Calculated properties

A C atom (in C5HF6O2; bonded to 3 F and C; C-F 1.33 to 1.35 Å, C-C 1.55 Å) of reacted hexafluoroacetylacetone (enol) (split into C5HF6O2 (on Si) and H (on O)) on dried amorphous SiO2, with strained, exposed Si and 1.4 free OH per nm² (coverage 0.69 per nm²) was studied in PBEsol ΔSCF on r²SCAN+rVV10 geometries (remark: its lab check passed, but had no case like this; one small patch, and a learned potential made the glass; the surface is metastable, as it has a lower form; other products may be lower), where its core-level C 1s binding energy (from the vacuum level of the adsorbate-free surface, calibrated to one measured line) equals 297.76 eV.